Computed values

Crystal; Symmetry; System; Method; Remark; Result
SrAl2Te4 (strontium aluminum telluride); P4/nbm, #125; Pb-on-Al substitution (Pb_Al) (site 2 of 2), 1 in 8; GGA-PBEsol; -; energy of substitution 1.35 eV
Cd2ZnSeTe2; Cm; -; DFT-LDA; -; CBM effective mass 0.05 mₑ
La2Pd6BSn; C2/m, #12; -; r²SCAN; -; DOS within ~0.4 eV of EF 0.463 states/eV per atom
Na3Ca2BiO6 (sodium calcium bismuth oxide); Fddd, #70; neutral Ca self-interstitial (Ca_i), 24-atom cell, from the pure elements; PET-OMat-S (machine-learned potential); -; E_form -2.02 eV
ScHfN (scandium hafnium nitride); P3m1, #156; (11-20) facet, 8.0 Å film; r2SCAN+SOC; -; DOS within ~0.2 eV of EF 0.775 states/eV per atom
Mg-Ta-Rh compound MgTaRh2; P4/mmm, #123; (110) facet, 10.7 Å film; rev-vdW-DF2; -; DOS within ~0.2 eV of EF 0.673 states/eV per atom
Pt-Al compound Pt2Al3; P-3m1, #164; -; HISS; -; DOS within ~0.4 eV of EF 0.148 states/eV per atom
La6IrO12; R-3; neutral La interstitial, 38-atom cell; r2SCAN+D3(BJ)-ATM; -; total magnetization of the cell 3 μ_B
Pd3C; P6322; -; PET-OMAD-S (machine-learned potential); -; V/N 12.7 Å³/atom
PbSnS2 (lead tin sulfide); C2/m, #12; neutral missing Sn atom (v_Sn) (site 3 of 3), 48-atom cell; r²SCAN; -; "average outward relaxation of the first-neighbor shell around the defect 0.134 Å; displacement d_max of the most displaced host atom 0.251 Å"
K2NaSbO4; I-4, #82; neutral missing Sb atom (v_Sb), 32-atom cell; r²SCAN; -; "total magnetization of the cell 5 μ_B; maximum site-projected spin moment 1.198 μ_B"
LiFeO3 (lithium iron oxide); P1, #1; Ru-on-Fe substitution (Ru_Fe) (site 2 of 2), 1 in 6; r²SCAN; not the ground state; "total magnetization of the cell 16 μ_B; maximum site-projected spin moment 2.268 μ_B"